{"compound": "CdY2Ag", "space_group": "P4/mmm", "system": "+2.4% biaxial strain in the (001) plane", "method": "optB86b-vdW", "remark": "doubtful", "energy relative to the unstrained cell [meV/atom]": 7.392}
{"compound": "MgCdZnO3", "space_group": "P-3m1, no. 164", "system": "under uniaxial strain of -1% in the [0001] direction", "method": "r2SCAN+D4", "energy relative to the unstrained cell [meV/atom]": 0.813, "uniaxial stress, positive in tension [GPa]": -2.447}
{"compound": "wurtzite ZnO", "space_group": "P63mc", "system": "+1.6% biaxial strain in the (11-20) plane, other dimensions held", "method": "Tersoff (force field)", "energy relative to the unstrained cell [meV/atom]": 6.102, "mean in-plane stress, positive in tension [GPa]": 5.059}
{"compound": "trigonal Se", "space_group": "P3121", "system": "-0.75% biaxial strain in the (10-10) plane", "method": "vdW-DF2", "energy relative to the unstrained cell [meV/atom]": 0.470, "mean in-plane stress, positive in tension [GPa]": -0.304}
{"compound": "In2AlN3", "space_group": "I-4m2, no. 119", "system": "(001)-plane biaxial strain: -0.75%", "method": "GGA-PBEsol", "energy relative to the unstrained cell [meV/atom]": 0.913, "mean in-plane stress, positive in tension [GPa]": -1.312}
{"compound": "Pb3Sn3S4Se2", "space_group": "P3m1, no. 156", "system": "under uniaxial strain of +2% in the [0001] direction", "method": "LAK", "remark": "doubtful: it relaxed to a cell whose proportions differ from the given one's by over 8%", "energy relative to the unstrained cell [meV/atom]": 0.503, "uniaxial stress, positive in tension [GPa]": 0.273}
{"compound": "ordered Hg0.75Zn0.25Se", "space_group": "R3m, no. 160", "system": "(11-20)-plane biaxial strain: +2%", "method": "MACE-MPA-0 (machine-learned potential)", "energy relative to the unstrained cell [meV/atom]": 5.253, "mean in-plane stress, positive in tension [GPa]": 1.449}
{"compound": "MnPd2PtO6", "space_group": "Cmmm, no. 65", "system": "(001)-plane biaxial strain: +0.75%", "method": "GGA-PBEsol", "remark": "doubtful", "energy relative to the unstrained cell [meV/atom]": 0.676, "mean in-plane stress, positive in tension [GPa]": 1.072}
{"compound": "Be4CdTe5", "space_group": "I-4m2, no. 119", "system": "+1.6% axial strain along [001] at fixed cross-section", "method": "GFN1-xTB (tight binding)", "energy relative to the unstrained cell [meV/atom]": 2.199, "uniaxial stress, positive in tension [GPa]": 1.848}
{"compound": "ordered PbS0.25Te0.75", "space_group": "C2/m, no. 12", "system": "under uniaxial strain of -0.75% in the [010] direction", "method": "r²SCAN", "energy relative to the unstrained cell [meV/atom]": 0.298, "uniaxial stress, positive in tension [GPa]": -0.390}
{"compound": "ordered Mg0.8Zn0.2O", "space_group": "R-3m, no. 166", "system": "+1.6% biaxial strain in (0001), no Poisson relaxation", "method": "r²SCAN", "energy relative to the unstrained cell [meV/atom]": 6.001, "mean in-plane stress, positive in tension [GPa]": 6.572}
{"compound": "WAs2", "space_group": "C2/m, no. 12", "system": "(010)-plane biaxial strain: +1.2%", "method": "PET-OMat-S (machine-learned potential)", "energy relative to the unstrained cell [meV/atom]": 4.310, "mean in-plane stress, positive in tension [GPa]": 3.248}
{"compound": "β-NaFeO2-type MgSiN2", "system": "(001)-plane biaxial strain: -0.8%", "method": "MS0", "energy relative to the unstrained cell [meV/atom]": 2.079, "mean in-plane stress, positive in tension [GPa]": -3.533}
{"compound": "ordered Zr0.25Ti0.75Si", "space_group": "Cm, no. 8", "system": "under uniaxial strain of +1% in the [100] direction", "method": "MACE-MPA-0 (machine-learned potential)", "energy relative to the unstrained cell [meV/atom]": 0.683, "uniaxial stress, positive in tension [GPa]": 1.408}
{"compound": "SiTe2", "space_group": "Ibam", "system": "-1.5% biaxial strain in the (001) plane", "method": "vdW-DF3-opt1", "energy relative to the unstrained cell [meV/atom]": 1.648, "mean in-plane stress, positive in tension [GPa]": -0.559}
{"compound": "ordered Ga0.5Al0.5As0.25Sb0.75", "space_group": "P3m1, no. 156", "system": "(11-20)-plane biaxial strain: +1%", "method": "PET-MAD-S 1.6 (machine-learned potential)", "energy relative to the unstrained cell [meV/atom]": 1.941, "mean in-plane stress, positive in tension [GPa]": 1.104}